DFT results

* F8 Ni2 Pt1, slab model of the (001) surface, around 8 Å in thickness, indices relative to the ordered structure's axes, outermost F exchanged for Br: HSE06 electron affinity (EA) 4.44 eV
* tetragonal Ga3 La2 Sn1 Zn4 in P-4m2, #115, neutral Zn vacancy (site 3 of 3), 30-site supercell: HSE06 electronic DOS in a window of about ±0.4 eV centered on the Fermi energy 0.258 states/eV per atom
* orthorhombic Ba2 Ca1 Sr3 in Amm2, #38: PBEsol theoretical bandgap 0.00 eV
* CrAl12 in Im-3, (001) surface, 11.2 Å film: r2SCAN vacuum work function 4.08 eV